Computed values

Task: estimate the HSE06 ΔSCF on r²SCAN+rVV10 geometries result for a Xe atom (bonded to La of the surface) of reacted XeF2 (split into Xe (on La) and 2 × F (on La)) on clean hexagonal La₂O₃(0001) (θ = 0.83 nm⁻²) (remark: its lab check passed, but had no case like this; other products may be lower; a little less sure, as it converged slowly).
Answer: core-level Xe 3d5/2 binding energy (from the vacuum level of the adsorbate-free surface, calibrated to one measured line) 676.10 eV